r²SCAN+rVV10 run on α-In2Se3-type monolayer Al2Se2Te (Se-Al-Se-Al-Te, bottom to top), the polar form is the one with its fourfold metal below, uniform polarization reversal at fixed lattice, starting with the fourfold metal below and sixfold above, s is the path length over all atoms (remark: not checked against measurements) finished: E(s) − E(0) at s = 2.5 Å = 247.5 meV per 5-atom cell, E(s) − E(0) at s = 2.92 Å = 220.0 meV per 5-atom cell, E(s) − E(0) at s = 3.24 Å = 192.5 meV per 5-atom cell, E(s) − E(0) at s = 3.61 Å = 158.1 meV per 5-atom cell, E(s) − E(0) at s = 3.96 Å = 123.9 meV per 5-atom cell, E(s) − E(0) at s = 4.31 Å = 95.8 meV per 5-atom cell